Calculated properties

Task: estimate the r2SCAN meta-GGA result for IrGaGe [P4mm].
Answer: ΔE vs. competing phases 180 meV/atom

Q: What does r2SCAN meta-GGA give for CdHgMg$_{2}$S$_{4}$ [Pmm2] (temperature: 300)?
A: The largest principal value of the r2SCAN BTE lattice thermal conductivity tensor at 300 K is 4.27 W/mK, the direction-averaged phonon thermal conductivity of the isotopically pure crystal at 300 K from the Boltzmann transport equation with r2SCAN is 3.39 W/mK, the four-phonon scattering fraction for heat-carrying modes at 300 K from the Boltzmann transport equation with r2SCAN is 21.7 %, the thermal-conductivity-weighted median phonon mean free path at 300 K from r2SCAN BTE calculations is 14.7 nm, the a-axis lattice thermal conductivity at 300 K (r2SCAN, phonon BTE) is 4.27 W/mK and the lattice thermal conductivity along the b axis at 300 K (BTE, r2SCAN) is 4.07 W/mK.

Task: estimate the r2SCAN+rVV10 result for CuPS [P3$_{1}$].
Answer: incompressibility 95 GPa

Q: What does r2SCAN meta-GGA give for GdLuO3 [Pba2] (remark: the magnetic order is undecided)?
A: The largest site-resolved magnetic moment is 6.85 μ_B, the magnetic polarization J is 0.00 T and the lowest energy among non-FM spin configurations, referenced to FM is -2 meV per magnetic atom.

Task: estimate the DFT-LDA result for In$_{3}$IrRh$_{2}$Zr$_{3}$ [P$\bar{6}$].
Answer: volume per atom 18.0 Å3/atom

Q: What does r2SCAN+rVV10 give for Hf3C2Te [P63/mmc]?
A: The E$_{f}$ is -1.01 eV atom⁻¹.

Task: estimate the r2SCAN+rVV10 result for Mg4Be16Se17S3 [P-4m2].
Answer: net magnetic moment μ 0.00 μB/atom

Q: What does DFT (PBEsol) give for the (10$\bar{1}$) facet of Ni$_{2}$TcNb$_{5}$B$_{6}$ [Cm] (NSP calculation)?
A: The surface formation energy is 3.72 J m⁻².